Computed values

According to HSE06 + SOC, electrons in the conduction band of platinum(IV) sulfide (space group R-3m, #166) has a Seebeck coefficient at 900 K (doping 1e+18 per cm³) of -749 μV/K, a Seebeck coefficient at 900 K (doping 1e+19 per cm³) of -551 μV/K, a Seebeck coefficient at 900 K (doping 1e+20 per cm³) of -357 μV/K and a Seebeck coefficient at 900 K (doping 1e+21 per cm³) of -186 μV/K.
At the r²SCAN+rVV10 level, C12H4F6 (space group C2/c) shows a highest phonon frequency of 3229 cm-1, a highest longitudinal phonon frequency at gamma of 3229 cm-1, a mean phonon frequency of 885 cm-1, a Debye temperature of the mean phonon frequency of 1698 K, a widest phonon gap of 1543 cm-1 and a zero point energy of 164.6 meV/atom.